Formula, Case, Functional, Remark, Transition level above valence band of amorphous La2O3 (+2/+1) [eV]
an O vacancy near the interface of amorphous La2O3 on amorphous SiO2, "1.6 Å into the amorphous SiO2 from interface 1, at a site bonded to 2 Si", TASK, one site in one model; a metastable level in HSE06; the defect moves or rebonds away from this site; a nearby site is lower; a lower state of another sort isn't counted; not converged with the cell's size; the same calculation in HSE06 missed its lab check, 4.47